Simulation summary

Within rev-vdW-DF2//r2SCAN+rVV10, the reaction O-H* + Mn(iPr-amd)2 → O-Mn(iPr-amd)* + HiPr-amd (Mn(iPr-amd)2 = bis(N,N'-diisopropylacetamidinato)manganese) at a full inhibitor layer of (dimethylamino)trimethylsilane (bound by SiMe3(NMe2) + H* → SiC3H9* + C2H7N; 0.7 per nm²) on SiOCH, modeled as methylated amorphous SiO₂ with 2.8 Si-CH₃ and 1.4 OH per nm² (1.45 nm² cell) (remark: not checked against measurements; one patch of a glass that a learned potential made; the slab may have a lower form) is found to have a reaction energy before product desorption, relative to the separated reactants of -1.31 eV and a reaction energy from the separated reactants to the separated products of 0.26 eV.